Calculated properties

When Ti (P63/mmc) at ambient pressure is measured, the resistivity is 41.7 μΩ cm (298 K). At the DFT-PBEsol level, alpha-Ti in P63/mmc (at 1.5 GPa) shows a ρ(300 K) of 50.4 μΩ-cm.

In experiments on Ag (fcc, Fm-3m), the resistivity is 1.6 μΩ cm (293 K). According to DFT-PBEsol, hcp metallic silver has a ρ(300 K) of 1.9 μΩ-cm.